DFT results

rVV10 gives AsSb3Se2Te4 (space group R3m) (remark: without LO-TO splitting) a highest optical phonon frequency at Γ of 181 cm^-1.